VWC (Pmn21) was studied in DFT (PBE), where its maximum first-shell V–neighbour separation r$_{max}$ equals 2.057 angstrom.

Within DFT (PBE), PtV$_2$P$_2$Br$_2$ (C2/m) (-2% uniaxial strain along [100]) is found to have a maximum first-shell V–neighbour separation r$_{max}$ of 2.372 angstrom and an average Poisson strain of 0.796 %.

HfVO$_4$ (P2$_1$) (+1% biaxial strain in the (010) plane) was studied in DFT (PBE), where its maximum first-shell V–neighbour separation r$_{max}$ equals 2.154 angstrom and its (010) out-of-plane strain equals -1.020 %.

WTiV$_2$O$_8$ (C2/m) (+4.5% uniaxial strain along [100]) was studied in DFT (PBE), where its maximum first-shell V–neighbour separation r$_{max}$ equals 2.042 angstrom and its average Poisson strain equals -1.654 %.

TaVS5 (P2/m) (at 6 GPa) was studied in DFT (PBEsol), where its maximum first-shell V–neighbour separation r$_{max}$ equals 2.602 angstrom and its relative volume change equals -12.60 %.

Within DFT (PBE), MgV$_2$O$_6$ (C2/m) (at 2.5 GPa) is found to have a maximum first-shell V–neighbour separation r$_{max}$ of 2.140 angstrom and a relative volume change of -5.970 %.

Within DFT (PBE), MnP-type VAs is found to have a maximum first-shell V–neighbour separation r$_{max}$ of 3.053 angstrom.

Within DFT (PBEsol), Zr$_2$VRu$_3$Si$_3$ (Amm2) (-1% biaxial strain in the (001) plane) is found to have a maximum first-shell V–neighbour separation r$_{max}$ of 3.002 angstrom and a (001) out-of-plane strain of 0.824 %.

Ti3VO8 (Cm) (-1% biaxial strain in the (001) plane) was studied in r2SCAN meta-GGA, where its maximum first-shell V–neighbour separation r$_{max}$ equals 1.669 angstrom and its (001) out-of-plane strain equals 0.823 %.

VNbO$_4$ (Cmmm) (-1% biaxial strain in the (100) plane) was studied in DFT (PBE), where its maximum first-shell V–neighbour separation r$_{max}$ equals 1.987 angstrom and its (100) out-of-plane strain equals 0.345 %.

Within DFT (PBE), a 2D form of V$_2$O$_5$ (-0.75% biaxial strain in its plane) (remark: doubtful: the result may have an error that comes from the set-up or the analysis) is found to have a maximum first-shell V–neighbour separation r$_{max}$ of 1.861 angstrom.

TaV$_3$O$_8$ (Amm2) (-1% uniaxial strain along [010]) was studied in DFT (PBEsol), where its maximum first-shell V–neighbour separation r$_{max}$ equals 2.025 angstrom and its average Poisson strain equals 0.432 %.